DFT results

Task: estimate the HSE result for CaMnIn4S8 (R3m).
Answer: calculated minimum direct band gap 0.77 eV